DFT results

[DFT (r2SCAN)] InAl2BN4 (P-42m), +1% biaxial strain in the (001) plane: strain perpendicular to the (001) plane = -1.004 %
[DFT (r2SCAN)] Ti3Sn (Pm-3m), -1.6% biaxial strain in the (001) plane (remark: without LO-TO splitting): ω_max(Γ) = 263 1/cm
[DFT (r2SCAN)] Ag2GeS2Te (Imm2, No. 44): directionally averaged hole effective mass (harmonic mean) = 0.191 mₑ
[hybrid DFT (HSE06)] ordered TlCd0.5Zn0.5F3 (P4/mmm, No. 123), (001) biaxial strain, ε = -1.2%: atomic volume = 16 Å3/atom
[r2SCAN+SOC] CuHfSn (P4/nmm, No. 129): ΔH_f = -0.2 eV/atom
[hybrid DFT (HSE06)] LiLuS2 (I41/amd, No. 141): calculated band-gap energy = 3.0 eV
[hybrid DFT (HSE06)] BN2Na2Rb (I4/mmm, No. 139): calculated minimum direct band gap = 3.661 eV
[DFT (r2SCAN)] STi (P63/mmc, No. 194), +4.5% shear deformation between [11-20] and [1-100]: mean nearest-neighbor separation = 2.463 Å, shortest S–neighbor distance in the first coordination shell = 2.463 Å, longest S bond length in the first coordination shell = 2.489 Å
[TPSSh] RbScO2 (P63/mmc), at 4.5 GPa: calculated band-gap energy = 4.6 eV
[DFT (LDA)] ordered GaP0.6As0.4 (Cm, No. 8), pressure: 3 GPa: atomic volume = 20 Å3/atom
[DFT (r2SCAN)] B2PSb (R3m): unit-cell parameter a = 3.476 Å, lattice constant c = 34.10 Å, theoretical density = 4.870 g/cm³, mean nearest-neighbor separation = 2.051 Å, shortest Sb–neighbor distance in the first coordination shell = 2.177 Å, longest Sb bond length in the first coordination shell = 2.299 Å
[DFT (r2SCAN)] AgCuTi4 (P4/mmm, No. 123): ΔH_f = -0.1 eV/atom